1. (0001) face of beta-Si₃N₄ bearing 6.0 NH₂ and 6.0 NH species per square nanometre, C atom (bonded to H and 2 C; one of 3 alike) of intact adsorbed MgCp2, coverage 0.67 per nm²: HSE06 ΔSCF on r²SCAN+rVV10 geometries (remark: its lab check passed, but had no case like this; partly dissociated, with a bond stretched by over 18%) C 1s core ionization energy (relative to the vacuum level of the surface with no adsorbate, calibrated using one experimental peak) 287.56 eV
2. In₄AsP₃ [P4̄3m], Mo interstitial, an ordered alloy, in the growth that favours it most, with chemical potentials relative to the elements of -0.74 eV for Mo: r²SCAN+rVV10 with HSE06 band edges (remark: a lower state may be missing; an unsure finite-size correction; not checked against measurements) E_f(q = +4, EF = E_VBM) 2.72 eV, E_f(q = +3, EF = E_VBM) 2.80 eV
3. Cl-decorated interface (7.1 Cl/nm²) between two (110)-oriented C11b MoSi₂ crystals, listed from the bottom up, close-packed rows parallel: r²SCAN + Landauer transport (remark: this method missed its lab check on sharp joins of pure metals; an idealized interface; sensitive to the cell, as the crystal has few channels) specific resistance (resistance × area) 24.0 fΩ m², ⟨R⟩, average electron reflection probability 73.0 %, specific Landauer conductance (per unit area) 0.03048 ×10¹⁵ S/m²
4. bilayer InSe (parallel, AbbA BccB stacking), under a vertical pressure of 8 GPa, sites lettered from the bottom, anions in capitals: LDA (remark: not checked against measurements) VBM energy with the top-side vacuum level set to zero -5.510 eV, CBM energy referenced to the top-surface vacuum level -4.693 eV
5. Pt/Ru(2 ML)/Pt(111) with the overlayer pseudomorphic, single adatom: transition-state theory on PBEsol (remark: not checked against measurements; the added element's arrangement is assumed; the prefactor is assumed, and may be tenfold off) single-path hopping rate in the most favourable direction at 25 °C 71000 s⁻¹, single-path hopping rate in the most favourable direction at 100 °C 3.5e+06 s⁻¹, single-path hopping rate in the most favourable direction at 250 °C 3.2e+08 s⁻¹, single-path hopping rate in the most favourable direction at 400 °C 4.2e+09 s⁻¹
6. amorphous SiO₂ film surface with an areal OH density of 4.1/nm², reaction O-H* + Ru(dmbd)(CO)3 → O-Ru(CO)3(dmbd·H)* (Ru(dmbd)(CO)3 = tricarbonyl(2,3-dimethylbutadiene)ruthenium) at a full inhibitor layer of acetic acid (bound by AcOH + OH* → C2H3O2* + H2O; 3.4 per nm²), less one molecule per cell,, 1.45 nm² cell, gas at 10 Pa: transition-state theory on r²SCAN+rVV10 (remark: not checked against measurements; one patch of a glass that a learned potential made; the slab has a lower form; with estimated vibrations) activation energy of the reaction from the adsorbed state, from the local Arrhenius slope at 250 °C 1.34 eV, log10 of the frequency factor for reaction of the adsorbed molecule in s⁻¹ at 250 °C 12.7, log10 of the surface reaction rate constant relative to the adsorbed state, k in s⁻¹, T = 250 °C -0.2, log10 kr (reverse reaction, kr in s⁻¹) at 250 °C 2.4, log10 of the forward rate per site in s⁻¹ at 250 °C, ignoring the reverse reaction -8.5
7. nickel monosilicide [Pnma], Y atom occupying a Ni lattice site, rich limits set by the pure elements or spontaneous vacancies, ignoring other compounds: PBEsol on r²SCAN geometries (remark: not checked against measurements) heat of solution of bulk yttrium at the Ni-rich limit 3.57 eV, heat of solution of bulk yttrium at the Si-rich limit 2.39 eV
8. C₂H₆ adsorbed on the clean Ru(0001) surface, coverage 0.99 per nm², intact: r²SCAN+rVV10 (remark: this method missed its lab check) electronic adsorption energy ΔE_ads, exothermic negative -0.38 eV